With PBE+D3(BJ), we obtain for orthorhombic AlB7N8 (space group Cmm2, #35) (-3% strain applied along the [001] axis) a cell parameter a of 5.241 Å, a length of lattice vector b of 12.91 Å, a unit cell dimension c of 4.344 Å, a density ρ of 2.426 g/cm^3, an average nearest-neighbor distance of 1.445 Å and a smallest first-neighbour distance of nitrogen of 1.376 Å.
With DFT (PBEsol), we obtain for orthorhombic SnSi2 (space group Imma, #74) a density ρ of 4.025 g/cm^3, an average nearest-neighbor distance of 2.430 Å, a cell parameter a of 4.026 Å, a length of lattice vector b of 12.32 Å, a unit cell dimension c of 5.817 Å and an avg. NN distance at the Sn site (4 neighbors) of 2.675 Å.
With DFT-LDA, we obtain for tetragonal TiVO4 (space group P-42_1m, #113) a magnetic moment per atom of 0.2 μB per atom.
With EAM (force field), we obtain for trigonal W3MoFe8 (space group P3m1, #156) (remark: without LO-TO splitting) an ω_max(Γ) of 442 cm^-1.
Calculations on tetragonal SnSi3Ge4 (space group P-4m2, #115) with r2SCAN meta-GGA yield a V/N of 23 Å³/atom.
With PBE+D3(BJ), we obtain for kochkarite (PbBi4Te7) ((0001) biaxial strain, ε = -0.75%) a V/N of 33 Å³/atom.
With PET-MAD-S 1.6 (machine-learned potential), we obtain for monoclinic HfTiMo2C4 (space group C2/m, #12) (-1% strain applied along the [010] axis) a V/N of 11 Å³/atom.
Calculations on hexagonal ScN (scandium mononitride) (space group P6_3/mmc, #194) with DFT (PBE) yield a conduction-band effective mass of 0.37 m0.
With DFT (PBE), we obtain for cubic Ni2Zn3Si (space group Fd-3m, #227) (at a pressure of 6 GPa) (remark: doubtful) a near-Fermi-level density of states (DOS, window half-width ≈ 0.4 eV) of 0.303 states/eV per atom.
Calculations on trigonal SiC (carborundum) (space group P3m1, #156) ((0001) biaxial strain, ε = +1.5%) with PBE+D3(BJ) yield a calculated lowest direct band-gap energy E_dir of 2.895 eV. Experiment gives unstrained SiC (3C, F-43m) a smallest direct gap of 6.0 eV (298 K).
Calculations on rhombohedral NaYAsBr (space group R3m, #160) ((0001) biaxial strain, ε = -2%) with DFT-LDA yield a lattice strain perpendicular to the (0001) planes of 1.679 %.
Calculations on monoclinic In3Cu5O4 (space group Pm, #6) with TPSS (remark: doubtful: it includes the strain energy of another functional's geometry) yield a formation enthalpy of -0.3 eV/atom.
Calculations on GaAlAsSb (space group R3m) with PET-MAD-S 1.6 (machine-learned potential) yield a V/N of 26 Å³/atom.
With HSE06@PBE, we obtain for hexagonal GeSiO4 (space group P6_3, #173) (+3% strain applied along the [0001] axis) a calculated E_gap of 6.1 eV.
With MACE-MPA-0 (machine-learned potential), we obtain for AlGaO3 (space group Pnma) a formation enthalpy of -2.4 eV/atom.
Calculations on orthorhombic W3MoO12 (space group Pmm2, #25) ((001) biaxial strain, ε = -1.6%) with HSE06@PBE yield a calculated E_gap of 2.0 eV.
Calculations on alpha-quartz silicon dioxide ((0001) biaxial strain, ε = +2.4%) with PBEsol+D3(BJ) (remark: doubtful) yield a directional harmonic mean hole mass ⟨1/m_h*⟩⁻¹ of 3.394 m0.
Calculations on cubic Mg7Nb (space group Fm-3m, #225) with DFT (PBE) yield a V/N of 21 Å³/atom.
Calculations on rhombohedral ZnGeN2 (zinc germanium dinitride) (space group R3m, #160) (uniaxially strained by +2% along [0001], zero transverse strain) with DFT (PBEsol) yield a minimum optical phonon frequency ω_min at the Γ point (imaginary modes negative) of 121.3 cm^-1.
With MACE-MPA-0 (machine-learned potential), we obtain for orthorhombic ZrTaC2 (space group Pmm2, #25) ((010) biaxial strain, ε = +1%) a V/N of 13 Å³/atom.
Calculations on orthorhombic AuAgSn8 (space group C222, #21) ((001) biaxial strain, ε = -1.5%) with DFT (PBE) (remark: doubtful) yield a near-Fermi-level density of states (DOS, window half-width ≈ 0.2 eV) of 0.422 states/eV per atom.
Calculations on hexagonal TiTaC2 (space group P6_3mc, #186) with PET-MAD-S 1.6 (machine-learned potential) yield a V/N of 13 Å³/atom.
Calculations on monoclinic Sn2CSiO8 (space group C2, #5) ((100) biaxial strain, ε = +1%) with DFT (PBE) yield a cell parameter a of 6.835 Å, a length of lattice vector b of 6.869 Å, a unit cell dimension c of 7.394 Å, a density ρ of 3.880 g/cm^3, an average nearest-neighbor distance of 1.598 Å and a smallest first-neighbour distance of tin of 1.963 Å.
Calculations on tetragonal Sr2MoCrO6 (space group P4/mmm, #123) ((001) biaxial strain, ε = -1%) with DFT-LDA (remark: not the ground state) yield a near-Fermi-level density of states (DOS, window half-width ≈ 0.2 eV) of 0.422 states/eV per atom, a DOS spin polarization near E_F of 45.63 %, a highest spin magnetic moment among all atomic sites of 2.004 μ_B and an average in-plane normal stress (+ tensile, − compressive) of -4.319 GPa.